AtCs4O5 (I4), N(O) (site 2 of 2), 1 in 15; r2SCAN meta-GGA; density of states within about 0.4 eV of the Fermi level 0.239 states/eV per atom
CaCsF2H (P4/mmm), Sr(Cs), 1 in 8; SevenNet-0 (machine-learned potential); substitution energy -0.46 eV